Relaxed structures from a DFT study of Al on Zn's site at the threading screw (c-type) dislocation in ZnO (P63mc)

They can include metastable forms and reference structures, such as a clean host or a free molecule. Learned potentials proposed many of the starting structures, and made any amorphous part.

Carriers that the clean core traps (336 O and 336 Zn atoms, charge +1, net moment 1 μB), relaxed in r2SCAN:
672
Lattice="17.7143 -19.567 2.6031 20.9673 19.567 -2.603 0 0 10.4225" pbc="T T T"
O 27.647 12.124 -1.488
O 18.045 12.107 -1.398
O 16.451 14.874 -1.387
O 21.231 12.128 -1.266
O 24.444 12.13 -1.296
O 19.614 14.962 -1.159
Zn 14.755 10.24 -1.064
O 22.835 14.953 -1.102
Zn 16.396 7.48 -0.854
Zn 27.697 10.242 -0.911
Zn 16.377 12.986 -0.855
Zn 26.09 7.434 -0.776
Zn 18.005 10.238 -0.792
O 21.214 17.766 -0.836
Zn 19.613 7.438 -0.669
Zn 21.228 10.246 -0.678
Zn 24.465 10.246 -0.716
Zn 26.086 13.043 -0.703
Zn 17.994 4.652 -0.578
Zn 22.854 7.443 -0.642
Zn 22.843 13.045 -0.596
Zn 19.605 13.055 -0.648
Zn 24.495 4.639 -0.534
Zn 21.238 4.653 -0.478
Zn 17.962 15.847 -0.548
Zn 21.215 15.838 -0.404
Zn 19.631 1.879 -0.232
Zn 22.877 1.873 -0.222
O 5.12 4.65 -0.109
O 32.288 1.887 0.01
Zn 24.445 -0.893 0.131
Zn 1.861 0.902 0.095
Zn 5.105 0.892 0.098
Zn 37.285 0.896 0.138
O 8.3 4.771 0.091
Zn 14.605 -0.887 0.195
Zn 8.305 0.848 0.2
O 9.766 2.126 0.182
O 34.025 4.655 0.228
Zn 27.645 -0.846 0.258
Zn 33.943 0.89 0.253
O 9.99 7.455 0.423
Zn 16.35 -3.662 0.524
Zn 6.719 3.667 0.505
O 11.456 -4.641 0.625
Zn 26.055 -3.665 0.557
O 11.643 4.644 0.612
O 11.596 10.257 0.569
O 30.977 -4.646 0.696
O 30.803 4.647 0.71
Zn 30.87 -1.543 0.83
Zn 11.535 1.543 0.764
O 13.214 7.464 0.79
Zn 27.605 -6.575 0.949
Zn 13.132 -3.588 0.866
Zn 32.478 3.589 0.94
Zn 9.823 3.925 0.935
Zn 8.277 6.578 0.86
O 29.24 7.448 0.92
O 14.81 10.274 0.917
Zn 29.156 -3.924 1.008
O 8.278 -4.612 1.097
O 13.439 1.995 1.093
O 14.833 4.694 1.142
O 16.426 7.468 1.124
O 27.63 10.246 1.067
O 16.398 13.11 1.12
Zn 11.565 -6.498 1.248
O 32.774 -1.993 1.159
O 9.954 -1.716 1.211
O 27.626 4.615 1.173
Zn 11.537 6.527 1.223
O 26.029 7.439 1.201
O 18.019 10.282 1.185
Zn 30.867 -6.522 1.328
O 29.296 1.719 1.28
O 19.613 7.439 1.31
O 22.826 7.443 1.338
O 21.219 10.271 1.301
O 24.428 10.272 1.262
O 19.612 13.106 1.331
O 26.035 13.092 1.278
Zn 9.949 -9.321 1.385
O 5.095 -4.614 1.406
O 17.995 4.609 1.402
O 24.441 4.616 1.45
Zn 30.917 6.496 1.355
Zn 13.139 9.337 1.388
O 22.822 13.089 1.382
O 17.986 15.926 1.43
Zn 9.971 -3.695 1.518
O 21.216 4.617 1.502
Zn 29.301 9.314 1.541
Zn 8.346 -6.513 1.618
O 6.706 -1.81 1.585
O 26.051 1.812 1.635
Zn 29.318 3.697 1.594
Zn 14.735 12.137 1.551
O 21.207 15.897 1.574
Zn 32.482 -3.827 1.739
O 3.488 -1.808 1.741
O 35.689 -1.766 1.718
O 16.353 1.769 1.669
O 19.593 1.805 1.749
Zn 13.147 3.832 1.663
Zn 27.693 6.511 1.712
Zn 14.756 6.586 1.658
Zn 16.367 9.348 1.705
O 22.834 1.808 1.76
Zn 26.061 9.31 1.803
Zn 17.97 12.143 1.834
Zn 27.661 12.082 1.751
Zn 16.309 14.962 1.807
Zn 17.975 6.519 1.904
Zn 19.595 9.323 1.89
Zn 22.832 9.324 1.927
Zn 24.447 12.123 1.934
Zn 6.752 -3.743 2.008
Zn 16.338 3.724 2
Zn 21.216 6.524 2.009
Zn 24.455 6.522 1.955
Zn 21.204 12.127 1.964
O 17.928 -0.993 2.088
O 21.205 -0.981 2.079
O 24.469 -0.985 2.12
O 1.861 0.983 2.079
O 5.128 0.985 2.087
O 37.268 0.997 2.122
Zn 26.093 3.744 2.066
Zn 19.563 14.933 2.074
Zn 22.821 14.913 2.127
Zn 3.498 -3.734 2.172
O 14.565 -1.045 2.228
O 8.354 1.011 2.201
Zn 19.588 3.733 2.18
Zn 22.838 3.734 2.195
O 27.692 -1.007 2.258
Zn 8.254 -0.927 2.286
Zn 11.054 -0.645 2.269
Zn 30.396 0.646 2.337
Zn 27.597 0.931 2.345
Zn 14.636 0.961 2.295
O 33.907 1.048 2.285
O 19.578 -14.917 2.437
O 19.579 -3.753 2.367
O 22.834 -3.752 2.39
Zn 5.113 -0.957 2.443
Zn 33.974 -0.958 2.355
Zn 21.181 17.696 2.385
O 16.309 -14.919 2.529
O 16.324 -3.752 2.503
O 26.086 -3.753 2.548
Zn 1.873 -0.948 2.489
Zn 37.307 -0.943 2.492
Zn 17.965 0.947 2.458
Zn 21.212 0.95 2.49
Zn 24.453 0.957 2.477
O 6.749 3.755 2.495
O 17.957 -12.134 2.629
O 21.205 -12.122 2.6
O 19.585 -9.327 2.638
O 17.966 -6.529 2.61
O 21.205 -6.529 2.556
O 24.422 -12.083 2.723
O 22.818 -9.31 2.673
O 24.455 -6.534 2.658
O 11.539 1.117 2.701
O 14.714 -12.116 2.818
O 16.35 -9.339 2.755
O 14.725 -6.57 2.819
Zn 19.572 -1.83 2.8
Zn 22.826 -1.828 2.823
O 30.874 -1.118 2.768
Zn 3.49 1.827 2.805
O 8.348 6.565 2.837
O 26.071 -9.337 2.864
O 27.677 -6.561 2.926
O 13.08 -3.793 2.855
Zn 16.299 -1.808 2.857
Zn 6.712 1.826 2.917
Zn 35.643 1.809 2.906
O 9.948 3.847 2.886
O 32.428 3.796 2.929
Zn 17.961 -15.883 3.011
Zn 21.198 -15.888 2.993
O 13.101 -9.318 3.02
O 29.28 -3.846 2.959
Zn 26.047 -1.823 2.965
O 9.989 9.317 3.021
O 11.468 -12.114 3.129
Zn 17.977 -4.624 3.122
Zn 21.201 -4.625 3.064
Zn 5.095 4.632 3.112
Zn 14.728 -15.903 3.182
Zn 19.59 -13.086 3.181
Zn 22.805 -13.085 3.231
Zn 19.596 -7.446 3.227
O 11.491 -6.506 3.228
Zn 24.427 -4.627 3.153
Zn 9.815 1.92 3.228
O 11.6 6.494 3.205
Zn 16.363 -13.091 3.286
Zn 17.991 -10.279 3.3
Zn 21.2 -10.264 3.264
Zn 22.807 -7.43 3.258
O 30.925 -6.493 3.311
Zn 14.778 -4.674 3.321
Zn 29.149 -1.917 3.293
O 30.847 6.509 3.336
Zn 24.398 -10.235 3.388
O 9.882 -9.31 3.363
Zn 16.394 -7.462 3.351
Zn 26.008 -7.46 3.448
Zn 13.198 -1.933 3.416
Zn 8.25 4.682 3.398
Zn 34.128 4.67 3.395
O 13.206 9.292 3.367
Zn 13.143 -13.073 3.537
Zn 14.768 -10.261 3.487
Zn 27.579 -4.674 3.47
O 9.769 -3.834 3.488
Zn 32.544 1.933 3.483
O 29.245 9.316 3.521
O 14.816 12.11 3.527
Zn 27.641 -10.241 3.646
Zn 13.167 -7.452 3.649
O 8.249 -6.546 3.598
O 13.14 3.585 3.631
O 29.122 3.837 3.565
O 14.789 6.457 3.632
Zn 9.924 7.448 3.641
O 32.47 -3.583 3.707
O 27.607 6.551 3.693
O 16.41 9.286 3.681
O 27.629 12.112 3.73
Zn 11.552 -10.264 3.797
Zn 29.246 -7.433 3.757
Zn 11.547 -4.625 3.823
O 26.021 9.325 3.782
Zn 11.539 10.259 3.803
O 18.021 12.117 3.81
O 16.429 14.949 3.78
Zn 30.804 -4.634 3.948
Zn 11.474 4.643 3.865
Zn 30.898 4.622 3.91
O 18.002 6.463 3.882
O 24.424 6.478 3.936
O 19.619 9.292 3.868
O 22.827 9.305 3.907
O 21.224 12.127 3.944
O 24.436 12.145 3.913
Zn 9.948 -7.456 4.014
O 6.676 -3.647 3.998
O 11.35 -1.369 3.983
O 16.373 3.645 3.977
O 21.217 6.48 3.987
Zn 13.123 7.441 4.037
O 30.699 1.367 4.052
O 26.029 3.649 4.055
Zn 29.304 7.449 4.135
Zn 14.75 10.244 4.149
O 19.612 14.95 4.058
O 22.837 14.957 4.108
O 3.46 -3.672 4.152
O 19.594 3.674 4.158
O 22.814 3.673 4.174
O 8.181 -0.796 4.266
O 14.613 0.84 4.295
O 27.531 0.795 4.326
Zn 14.691 4.611 4.336
Zn 27.684 10.231 4.308
Zn 16.36 13.053 4.32
Zn 8.269 -4.763 4.376
Zn 9.559 -2.143 4.36
Zn 32.111 -1.726 4.421
O 5.055 -0.877 4.423
O 33.945 -0.833 4.355
O 17.939 0.889 4.435
Zn 12.778 1.731 4.353
Zn 28.907 2.142 4.427
Zn 16.352 7.433 4.352
Zn 26.042 7.48 4.442
Zn 17.978 10.241 4.408
O 21.221 17.761 4.367
O 1.84 -0.889 4.468
O 37.27 -0.883 4.469
O 21.19 0.891 4.469
O 24.405 0.876 4.457
Zn 27.619 4.76 4.452
Zn 19.586 7.439 4.537
Zn 21.211 10.245 4.533
Zn 24.444 10.265 4.496
Zn 26.079 13.055 4.509
Zn 5.096 -4.653 4.631
Zn 17.943 4.639 4.635
Zn 22.828 7.45 4.571
Zn 19.593 13.043 4.561
Zn 22.832 13.051 4.616
Zn 21.201 4.656 4.732
Zn 24.442 4.653 4.677
Zn 17.961 15.824 4.673
O 16.352 -1.873 4.845
O 19.601 -1.874 4.782
O 22.866 -1.877 4.805
Zn 35.583 -1.849 4.85
O 3.519 1.874 4.787
Zn 16.247 1.856 4.8
Zn 21.215 15.835 4.802
Zn 6.669 -1.872 4.905
O 26.162 -1.865 4.95
O 6.817 1.861 4.902
O 35.688 1.881 4.895
O 17.955 -15.809 4.991
O 21.211 -15.816 4.974
O 21.227 -4.648 5.045
Zn 3.46 -1.879 4.978
Zn 19.558 1.875 4.97
Zn 22.804 1.878 4.997
Zn 26.013 1.871 4.957
O 17.97 -4.647 5.102
O 24.496 -4.647 5.137
O 5.152 4.642 5.096
O 14.701 -15.813 5.161
O 19.595 -13.036 5.16
O 22.834 -13.03 5.212
O 21.219 -10.236 5.244
O 19.6 -7.443 5.207
O 22.848 -7.431 5.237
O 29.485 -1.888 5.223
O 10.145 1.881 5.157
O 16.344 -13.036 5.266
O 17.985 -10.257 5.278
O 16.383 -7.481 5.328
O 14.792 -4.767 5.301
Zn 17.986 -0.889 5.31
Zn 21.229 -0.9 5.307
Zn 24.487 -0.895 5.349
Zn 1.886 0.902 5.307
Zn 5.146 0.893 5.315
Zn 37.327 0.895 5.343
Zn 17.951 -17.733 5.421
O 24.453 -10.225 5.365
O 26.091 -7.451 5.425
O 27.747 -4.656 5.44
O 13.327 -2.122 5.393
Zn 14.785 -0.843 5.41
Zn 8.489 0.888 5.404
O 8.408 4.649 5.367
O 34.134 4.781 5.375
O 13.109 -12.996 5.512
O 14.732 -10.228 5.465
Zn 27.829 -0.89 5.465
Zn 34.126 0.85 5.47
O 32.671 2.135 5.46
O 13.102 -7.451 5.632
Zn 19.606 -3.676 5.601
Zn 22.843 -3.682 5.618
O 10.004 7.444 5.621
Zn 19.588 -14.94 5.668
O 29.337 -7.458 5.737
Zn 16.371 -3.663 5.715
Zn 6.741 3.662 5.736
Zn 16.359 -14.944 5.767
Zn 21.202 -12.118 5.832
O 11.494 -10.251 5.778
Zn 17.999 -6.48 5.836
Zn 21.214 -6.478 5.79
O 11.448 -4.637 5.822
Zn 26.077 -3.664 5.79
O 11.633 4.641 5.837
O 11.598 10.246 5.783
Zn 17.991 -12.137 5.863
Zn 19.601 -9.301 5.87
Zn 22.81 -9.285 5.91
Zn 24.443 -6.475 5.894
O 30.968 -4.65 5.921
O 30.794 4.651 5.909
Zn 14.782 -12.112 6.038
Zn 24.397 -12.096 5.97
Zn 16.403 -9.332 5.989
O 9.878 -7.454 5.998
Zn 11.556 -1.541 5.973
Zn 30.903 1.548 6.041
O 13.202 7.44 6.014
Zn 26.037 -9.305 6.096
Zn 14.815 -6.576 6.069
Zn 27.663 -6.494 6.145
Zn 13.268 -3.921 6.144
Zn 9.958 3.587 6.077
Zn 8.331 6.494 6.055
O 29.231 7.477 6.119
O 14.809 10.248 6.127
Zn 13.165 -9.323 6.248
Zn 29.293 -3.589 6.151
Zn 32.615 3.929 6.221
O 9.653 -1.988 6.304
O 14.811 4.611 6.309
O 16.411 7.435 6.329
O 27.644 10.289 6.288
O 16.449 13.016 6.3
Zn 11.559 -12.127 6.371
Zn 11.554 -6.521 6.431
O 8.257 -4.687 6.351
O 13.136 1.717 6.424
O 28.998 1.996 6.371
O 27.606 4.699 6.428
O 26.018 7.476 6.421
O 18.03 10.236 6.386
O 32.474 -1.719 6.492
Zn 11.523 6.497 6.46
Zn 30.904 6.528 6.541
O 19.619 7.426 6.517
O 21.228 10.265 6.513
O 24.431 10.286 6.475
O 19.63 13.088 6.542
O 26.053 13.109 6.489
Zn 9.952 -9.328 6.592
Zn 30.855 -6.499 6.566
O 5.093 -4.602 6.612
O 17.996 4.612 6.619
O 22.83 7.442 6.55
Zn 13.139 9.316 6.596
O 22.836 13.092 6.594
Zn 13.118 3.696 6.729
O 21.225 4.613 6.713
O 24.445 4.612 6.657
Zn 14.753 12.114 6.742
O 18.026 15.92 6.663
Zn 32.453 -3.697 6.805
O 35.719 -1.811 6.846
O 16.384 1.811 6.797
Zn 14.743 6.511 6.831
Zn 29.308 9.339 6.754
O 21.24 15.896 6.781
Zn 8.335 -6.58 6.866
Zn 9.943 -3.826 6.873
O 6.736 -1.764 6.878
O 26.082 1.77 6.929
Zn 16.366 9.317 6.905
O 3.496 -1.801 6.96
O 19.603 1.809 6.953
O 22.845 1.803 6.979
Zn 29.289 3.831 6.951
Zn 27.683 6.588 6.961
Zn 26.072 9.35 7.023
Zn 18.012 12.082 7.046
Zn 17.975 6.521 7.113
Zn 19.611 9.305 7.102
Zn 22.844 9.323 7.139
Zn 24.468 12.138 7.146
Zn 16.437 14.807 7.06
Zn 6.751 -3.719 7.209
Zn 16.338 3.743 7.221
Zn 21.223 6.519 7.221
Zn 24.46 6.52 7.168
Zn 21.227 12.119 7.177
O 17.963 -0.983 7.298
O 21.231 -0.981 7.29
O 24.504 -0.995 7.333
O 1.883 0.983 7.29
O 5.16 0.997 7.299
O 37.301 0.987 7.331
Zn 26.096 3.724 7.267
Zn 19.613 14.914 7.283
Zn 22.854 14.916 7.339
O 17.969 -17.687 7.403
Zn 3.499 -3.729 7.389
O 14.736 -1.008 7.412
O 8.525 1.05 7.438
Zn 19.594 3.735 7.385
Zn 22.846 3.731 7.412
Zn 8.452 -0.956 7.505
O 27.865 -1.047 7.496
Zn 31.374 -0.645 7.546
Zn 12.033 0.648 7.479
Zn 14.835 0.929 7.497
O 34.078 1.009 7.47
O 19.599 -14.917 7.649
O 22.851 -3.758 7.599
O 19.599 -3.749 7.581
Zn 34.174 -0.93 7.556
Zn 27.796 0.96 7.566
Zn 21.252 17.691 7.604
O 16.341 -14.912 7.748
O 16.343 -3.751 7.706
Zn 37.317 -0.954 7.688
Zn 1.876 -0.948 7.7
Zn 5.124 -0.944 7.668
Zn 21.218 0.95 7.701
Zn 24.466 0.944 7.704
Zn 17.977 0.959 7.655
O 6.764 3.754 7.715
O 17.976 -12.129 7.842
O 21.225 -12.128 7.812
O 19.598 -9.329 7.849
O 17.979 -6.53 7.817
O 21.218 -6.534 7.768
O 26.104 -3.754 7.769
O 24.464 -12.128 7.946
O 22.837 -9.325 7.888
O 24.464 -6.533 7.873
O 11.551 -1.114 7.912
O 14.756 -12.07 8.017
O 16.369 -9.323 7.967
O 14.747 -6.559 8.046
Zn 19.602 -1.826 8.016
Zn 22.855 -1.833 8.029
O 30.897 1.119 7.977
Zn 3.516 1.832 8.012
O 8.361 6.569 8.031
O 26.078 -9.344 8.073
O 27.697 -6.572 8.12
O 13.143 -3.843 8.096
O 29.344 -3.795 8.141
Zn 16.379 -1.823 8.128
Zn 26.129 -1.808 8.116
Zn 6.791 1.809 8.067
O 10.01 3.793 8.067
Zn 17.983 -15.884 8.224
Zn 21.221 -15.888 8.203
O 13.107 -9.306 8.229
Zn 35.723 1.827 8.176
O 32.49 3.848 8.171
O 9.983 9.313 8.233
Zn 17.998 -4.626 8.323
Zn 21.22 -4.629 8.275
Zn 5.11 4.622 8.334
Zn 14.748 -15.899 8.373
Zn 19.605 -13.087 8.394
Zn 22.823 -13.095 8.446
O 11.482 -12.097 8.354
Zn 19.607 -7.448 8.438
O 11.491 -6.487 8.414
Zn 24.446 -4.624 8.374
Zn 13.275 -1.916 8.44
O 11.598 6.505 8.441
Zn 16.378 -13.082 8.493
Zn 18.003 -10.277 8.514
Zn 21.212 -10.269 8.476
Zn 22.821 -7.441 8.468
O 30.925 -6.511 8.546
Zn 32.621 1.92 8.504
Zn 8.311 4.672 8.533
O 30.845 6.498 8.523
Zn 24.419 -10.266 8.593
O 9.886 -9.282 8.574
Zn 16.416 -7.457 8.577
Zn 26.025 -7.461 8.645
Zn 14.842 -4.677 8.608
Zn 27.644 -4.671 8.605
Zn 9.891 1.933 8.629
O 13.206 9.305 8.577
Zn 14.785 -10.227 8.704
Zn 29.227 -1.932 8.693
O 13.319 3.833 8.7
Zn 34.191 4.68 8.681
O 29.25 9.301 8.732
O 14.827 12.102 8.725
Zn 13.197 -12.986 8.766
Zn 13.168 -7.438 8.85
O 8.302 -6.451 8.841
O 32.648 -3.835 8.775
O 9.949 -3.581 8.841
O 14.84 6.544 8.812
Zn 27.642 -10.259 8.854
O 29.301 3.586 8.918
O 27.659 6.462 8.935
Zn 9.92 7.446 8.862
O 16.43 9.318 8.886
Zn 11.554 -10.239 9.011
Zn 29.247 -7.445 8.977
Zn 11.542 4.624 9.036
O 26.044 9.296 8.999
Zn 11.535 10.248 9.012
Zn 11.616 -4.637 9.075
Zn 30.873 -4.623 9.12
O 18.023 6.474 9.095
O 24.447 6.467 9.146
O 19.637 9.288 9.081
O 22.839 9.299 9.118
Zn 9.968 -7.432 9.247
O 6.717 -3.64 9.188
O 11.739 1.364 9.198
O 16.413 3.648 9.211
O 26.07 3.645 9.245
Zn 30.966 4.64 9.16
O 21.238 6.477 9.199
Zn 13.14 7.451 9.229
O 31.072 -1.36 9.264
O 3.494 -3.671 9.368
O 19.63 3.673 9.365
O 22.851 3.672 9.389
Zn 29.322 7.438 9.366
Zn 8.398 -4.606 9.546
O 8.474 -0.835 9.505
O 34.24 -0.794 9.536
O 14.909 0.795 9.478
Zn 6.738 -7.425 9.561
Zn 32.864 -2.141 9.638
Zn 10.304 -1.728 9.565
O 5.15 -0.885 9.645
O 27.824 0.836 9.565
O 18.035 0.879 9.635
Zn 29.655 1.73 9.633
Zn 13.53 2.142 9.572
Zn 27.747 4.611 9.622
Zn 14.819 4.761 9.589
O 1.898 -0.889 9.679
O 37.365 -0.874 9.668
O 21.25 0.891 9.68
O 24.501 0.886 9.68
Zn 5.146 -4.634 9.845
Zn 6.841 -1.852 10.01
O 19.571 -1.872 9.998
O 22.836 -1.878 10.011
O 3.489 1.877 9.994
O 16.275 -1.861 10.113
O 26.083 -1.878 10.105
O 6.738 1.878 10.057
Zn 16.42 1.873 10.118
Zn 26.187 1.854 10.062
O 17.968 -15.812 10.205
O 21.221 -15.812 10.182
Zn 3.531 -1.872 10.181
Zn 35.757 -1.87 10.168
O 35.61 1.866 10.161
O 17.939 -4.641 10.306
O 21.205 -4.648 10.256
O 14.717 -15.811 10.363
O 19.592 -13.031 10.373
O 22.831 -13.04 10.425
O 19.58 -7.437 10.418
O 22.828 -7.437 10.447
O 24.463 -4.653 10.355
O 12.951 -1.881 10.369
O 16.345 -13.027 10.474
O 17.968 -10.239 10.493
O 21.208 -10.238 10.455
Zn 17.945 -0.892 10.527
Zn 21.204 -0.9 10.518
Zn 17.977 -17.736 10.637
O 24.436 -10.243 10.569
O 26.048 -7.494 10.624
O 16.34 -7.438 10.553
O 27.637 -4.775 10.585
O 14.683 -4.648 10.577
O 13.125 -13.001 10.742
O 14.727 -10.22 10.681
O 29.102 -2.129 10.67
O 13.085 -7.443 10.83
Zn 19.584 -3.678 10.81
Zn 22.821 -3.681 10.831
Zn 19.6 -14.936 10.879
Zn 16.376 -14.934 10.968
Zn 21.204 -12.119 11.043
O 11.492 -10.247 10.989
O 29.32 -7.46 10.96
Zn 21.2 -6.479 10.999
Zn 17.99 -12.123 11.073
Zn 19.594 -9.297 11.081
Zn 22.804 -9.291 11.116
Zn 17.983 -6.471 11.054
Zn 24.425 -6.483 11.099
Zn 24.403 -12.116 11.168
Zn 16.388 -9.298 11.202
O 9.887 -7.444 11.223
Zn 14.794 -12.097 11.264
Zn 26.017 -9.337 11.307
Zn 14.758 -6.493 11.266
Zn 13.16 -9.306 11.462
Zn 11.556 -12.125 11.571
O 17.938 -17.689 12.619
